Computed values

## Cu1 O2 Sr1 (space group Cmcm), biaxially strained by -1% in the (010) plane
PBEsol results
remark: doubtful: a missing or small moment may come from starting with too little spin, or none
DOS within ~0.2 eV of E_F: 0.171 states/eV per atom

## TiCd2Sn (space group P4/mmm)
r2SCAN-L results
DOS within ~0.2 eV of E_F: 0.484 states/eV per atom
mean Fermi velocity ⟨v_F⟩: 4.527 10⁵ m/s

## Ag1 Pd1 Zr4 (space group P4/mmm)
HSE06 results
DOS within ~0.2 eV of E_F: 0.412 states/eV per atom

## Cu4 Li1 Zr1 (space group F-43m), +1.5% shear deformation between [110] and [001]
PBEsol results
DOS within ~0.2 eV of E_F: 0.591 states/eV per atom
energy difference ΔE with respect to the unstrained lattice: 0.618 meV/atom
shear stress σ_s: 0.987 GPa

## Al1 As1 Ga4 N4 (space group I-4m2), at 20 GPa
rev-vdW-DF2 results
DOS within ~0.2 eV of E_F: 0.079 states/eV per atom

## Al1 Mo1 Ta1 Ti1 (space group Pmmm)
HSE06 results
DOS within ~0.2 eV of E_F: 0.660 states/eV per atom
mean Fermi velocity ⟨v_F⟩: 3.924 10⁵ m/s

## Ga1 Ti1 Zr2 (space group P4/mmm)
HSE12s results
DOS within ~0.2 eV of E_F: 0.670 states/eV per atom
mean Fermi velocity ⟨v_F⟩: 3.690 10⁵ m/s

## Au1 Zn1 Zr2 (space group Cmmm)
HSE06 results
DOS within ~0.2 eV of E_F: 0.630 states/eV per atom
mean Fermi velocity ⟨v_F⟩: 6.120 10⁵ m/s
VRH shear modulus G: 51.94 GPa
modulus of elasticity (Hill average): 136.2 GPa
Poisson's ratio (Voigt–Reuss–Hill average): 0.311
polycrystalline longitudinal elastic wave velocity v_l: 4.426 km/s